We ran PBEsol on delafossite LaCuO2 [R-3m] and found that its G_H is 26.90 GPa, its VRH Young's modulus is 74.61 GPa, its C11 is 164.9 GPa, its C12 is 71.07 GPa and its C13 is 79.58 GPa.